## zinc blende gallium monoarsenide, Ir-on-Ga substitution (Ir_{Ga}), in its lowest form at each charge
DFT-HSE06 results
remark: the spin is unsure
isotropic principal value of the elastic dipole (positive if it expands the crystal) (charge -1, Fermi level at the valence band top): -0.5 eV

## H2* → 2 H* on aluminum/cobalt-terminated CoAl(110) precovered with 7.7 CH3* per square nanometre, 0.91 nm² cell
rev-vdW-DF2 results
remark: this method missed its lab check on clean surfaces' barriers
reverse activation barrier from the separately adsorbed products: 2.05 eV
energy of the transition state relative to the gas-phase reactant: 1.13 eV

## diffusion of sulfur along a Σ7 (321)[-111] symmetrical tilt grain boundary in face-centered cubic rhodium
DFT-r2SCAN results
remark: this method missed its lab check
segregation energy from its most stable site in bulk Rh (negative if bound): -1.55 eV

## germanium (100) surface in the 2×1 reconstruction with one hydrogen atom at each end of every dimer, etch step (*Ge)2GeF2 + HF(g) + HF(g) → (*Ge)GeF3 + *GeH + HF(g) (HF breaking the Ge-Ge back bond, with a second HF as the proton's relay; once the site has reacted with 1 HF), 1.28 nm² cell
HSE06-D3(BJ)//r²SCAN+rVV10 results
remark: its k-points omit Γ, so the gap may be too wide
lowest unoccupied level of the slab (after the step, with any gaseous product gone, relative to vacuum): -3.82 eV

## amorphous In-Zn oxide (In:Zn = 1:2), Zn atom (bonded to 4 O; 3.63 Å from the defect) at an O vacancy holding one H (charge +1; as H on metal; the missing O was bonded to 2 In and 2 Zn; nearest metals Zn at 1.9 Å, In at 2.1 Å, In at 2.2 Å, Zn at 2.7 Å and Zn at 3.4 Å)
LAK on r²SCAN geometries results
remark: such values missed their lab check; a learned potential made the glass; includes a lasting rearrangement of the glass
quadrupole coupling C_Q of ⁶⁷Zn: 13.3 MHz

## La/N co-doped BaTiO3 perovskite (1 La replacing Ba and 1 N replacing O per 8 f.u.), lowest arrangement found, stress-free, space group Cm, pseudocubic axes a ≤ b ≤ c
DFT-PBEsol results
remark: the same calculation in PBEsol on the r2SCAN+rVV10 structure missed its lab check
optical permittivity along a: 6.34
optical permittivity along b: 6.34
optical permittivity along c: 6.36

## Si(100)-(2×1), with one F on each dimer atom, etch step (*Si)2(*SiF)SiF → the surface without it + SiF2(g) (SiF2 leaving, with its neighbour's F; doped with P; P in place of a subsurface Si, two bonds from the site), 1.18 nm² cell
r²SCAN+rVV10 results
remark: this method missed its lab check on desorption; a state is metallic, and so sensitive to the k-mesh; for the first to leave a perfect terrace; for very heavy doping, and the dopant's effect is uncertain by about 0.1 eV
reaction energy (to the separated products): 4.32 eV

## ScF3(100) at its fivefold site, reaction Sc(dmae)* + F* + Hdmae(g) → Sc(dmae)2* + HF(g) (dmae = 2-dimethylaminoethoxide) at a top Sc atom (originally bonded to 5 F), 1.62 nm² cell
HSE06-D3(BJ)//r²SCAN+rVV10 results
remark: not checked against measurements; a state may be metastable; includes a rearrangement of the surface
reaction energy of the ligand's uptake: -0.36 eV

## isolated Sc impurity on an outermost-layer site of the (0001) surface of ferromagnetic Co
r²SCAN+rVV10 on rescaled rev-vdW-DF2 geometries results
remark: the same calculation in rev-vdW-DF2 missed its lab check on pure metals
substitution energy (Sc taken from solid Sc, Co returned to ferromagnetic solid Co): -0.88 eV
segregation energy (from the like site 4.0 Å deep, negative if this site is favored): -1.42 eV

## a-In-Ga-O (cation ratio In:Ga = 1:5), O atom (bonded to 1 In and 2 Ga at 1.83 to 2.30 Å), defect-free, quenched sample 8
HSE06 on r²SCAN geometries results
remark: such values missed their lab check; a learned potential made the glass
quadrupole coupling C_Q of ¹⁷O: 6.63 MHz

## amorphous In-Ga-Zn-O (In:Ga:Zn = 1:2:1), H atom (of a hydroxyl; nearest O at 0.971 and 2.40 Å; its O has In at 2.17 Å (which has 5 O), In at 2.26 Å (6 O), Zn at 2.26 Å (5 O)) at interstitial H (charge +1; as a hydroxyl; nearest metals In at 2.6 Å, Zn at 2.7 Å, In at 2.8 Å, Zn at 2.9 Å and In at 3.0 Å)
DFT-r2SCAN results
remark: such values missed their lab check, which had only other elements; a learned potential made the glass
quadrupole coupling C_Q of ²H: 0.285 MHz
field-gradient asymmetry η: 0.04

## cleavage of the Si–N bond by aqueous HF2⁻ in the Si(NH2)3-NHBH2 cluster model of SiBN, 3 further explicit waters, etchant at 1 mol/L, associative path
ωB97M-V/SMD//B3LYP-D4 results
remark: this method missed its lab check; the change with temperature is unreliable; probably overstates the barrier, as another protonated group would leave first; ωB97M-V's Si-N barriers are far below those from measured etch rates
Gibbs energy barrier at 80 °C (largest rise from the reactants or any minimum reached first, even off the path): 79.9 kJ/mol
log10 of the Eyring rate per bond in s⁻¹ (80 °C, 1 mol/L of etchant): 1.1

## gaseous MoCl(PMe3), name: chloro(trimethylphosphine)molybdenum
G0W0@ωB97X-D3(BJ)//ωB97X-D3(BJ) results
remark: not checked against measurements
binding energy of occupied level 13 (counted from the highest, with levels of like energy grouped): 15.7 eV
binding energy of occupied level 14 (counted from the highest, with levels of like energy grouped): 16.1 eV
binding energy of occupied level 15 (counted from the highest, with levels of like energy grouped): 18.6 eV
binding energy of occupied level 16 (counted from the highest, with levels of like energy grouped): 22.4 eV
binding energy of occupied level 17 (counted from the highest, with levels of like energy grouped): 23.2 eV
binding energy of occupied level 18 (counted from the highest, with levels of like energy grouped): 25.1 eV

## anatase TiO2(001) − 7.0 O/nm² + 7.0 S/nm² (exchange on the bare surface), reaction O(surface) + H2S(g) → S(surface) + H2O(g), 1.28 nm² cell
RPBE//r²SCAN+rVV10 results
remark: not checked against measurements; the starting surface has a lower form
mean reaction energy (from 5.5 per nm² up to this coverage): 0.47 eV

## SiMe3(NHSiMe3) adsorbed on bare Cu(100), coverage 0.99 per nm², intact
r²SCAN+rVV10 results
remark: this method missed its lab check
adsorption energy (negative if bound): -0.87 eV

## Nb_Se point defect in suspended monolayer 2H-MoSe2
r²SCAN+rVV10 results
remark: such values missed their lab check
transition level above valence band (+1/0): 0.72 eV
transition level below conduction band (+1/0): 0.85 eV
transition level relative to the vacuum level (+1/0): -4.86 eV
transition level above valence band (0/-1): 1.67 eV
transition level below conduction band (0/-1): -0.10 eV
transition level relative to the vacuum level (0/-1): -3.91 eV

## hexagonal lanthanum(III) oxide in P-3m1, trigonal, O-site vacancy next to an Al-on-La substitution (V_{O}–Al_{La}), charge +1, spin 1/2, on the O site with 6 La at a mean 2.73 Å, about Cs symmetry, nucleus: La with 6 O at 2.32 to 2.70 Å, 4.15 Å from the atom with the most spin, mean of 2 alike
DD-PBE0 on HSE06 geometries results
remark: the isotropic part lacks core polarization
isotropic ¹³⁹La hyperfine coupling a: 111 MHz
axial ¹³⁹La hyperfine coupling b (A∥ = a + 2b): 16.7 MHz

## a Si vacancy near the interface of pseudomorphic Si0.75Ge0.25 on Si(001), 3.4 Å into the Si from interface 1
TASK results
remark: one site in one model; the same calculation in HSE06 missed its lab check
transition level above valence band of Si0.75Ge0.25 (-1/-2): 0.42 eV

## hydroxylated α-cristobalite SiO2(101) (single silanols, 4.9 OH/nm²), band of the O-H stretch of hydrogen-bonded OH bonded to Si (2 modes per cell) at the reacting site before the step Hf-O-H* + TiCl4 → Hf-O-TiCl3* + HCl (earlier: HfCl4 binds at O-H and loses Cl as HCl, then H2O replaces the grafted group's Cl with OH, releasing HCl (three times)), 1.6 nm² cell
DFT-PBEsol results
remark: such values missed their lab check in r2SCAN+rVV10
harmonic wavenumber (intensity-weighted mean): 3069 cm-1

## Si0.5Ge0.5(100)-(2×1), with one Cl on each dimer atom, etch step (*Ge)SiCl3 + Cl(g) → *Ge• + SiCl4(g) (Cl• breaking the last Si-Ge back bond, from the Si side; once the site has reacted with 2 Cl2), at a site where one Si atom starts bonded to Cl at 2.07, Cl at 2.07, Cl at 2.09, Cl at 2.68, Ge at 2.55 Å, 1.22 nm² cell
rev-vdW-DF2//r²SCAN+rVV10 results
remark: r2SCAN+rVV10 missed its lab check on barriers; includes the strain of a crowded layer; one random arrangement of the alloy; semilocal DFT tends to lower or remove radicals' barriers; without the halogen atom's spin-orbit coupling
transition-state energy (relative to the separated reactants): -0.19 eV

## a shorted capacitor of polar (Pca21) Hf0.5Zr0.5O2 (001) between Ti-ended TiN(111) electrodes, 8 cation planes thick, ordered alloy, rock-salt TiN strained to fit the film, abrupt single-domain model, polarization counted from cubic fluorite, with V in place of all the outermost cations and 1/2 O added for each outermost cation at its top interface, polarized away from the top interface, at the interface that the polarization points toward
r²SCAN+rVV10 results
remark: not checked against measurements; some inner layers became distorted; the film reconstructed here
areal density of contacts from the film's Zr to the electrode's Ti: 13.9 per nm²
shortest length of contacts from the film's Zr to the electrode's Ti: 2.93 Å
mean length of contacts from the film's Zr to the electrode's Ti: 3.39 Å

## van der Waals heterostructure of monolayer ZrS2 on polar monolayer Ga2Se3 (α-In2Se3 structure), 1×1 on 1×1 cells, the polar layer strained to fit, the polar layer's dipole towards ZrS2, which lies on its fourfold side
optB86b-vdW results
remark: not checked against measurements; rough, as the gap is nearly or fully closed
electrostatic potential step (vacuum above minus below): 0.347 V

## model 3 of an N-containing O vacancy near the interface of SiO2 on Si(001), 0.3 Å into the Si from interface 1
DFT-HSE06 results
remark: one site in one model; shallow levels aren't counted; includes a wider rearrangement of the stack; its depth differs with its charge
stable charge with the Fermi level at the VBM of Si: 1 e
stable charge with the Fermi level at the CBM of Si: -1 e

## diffusion of the pair of substitutional S and a vacancy on Si sites along the coincidence interface of tetragonal MoSi2(110) with TiN(001), matched at 6:12 surface cells, rotated by 1.7°, TiN strained by 2.7% and -3.8%
RPBE results
remark: the same calculation in r2SCAN missed its lab check; an idealized interface
segregation energy from the same defect in bulk MoSi2 (negative if bound): -2.00 eV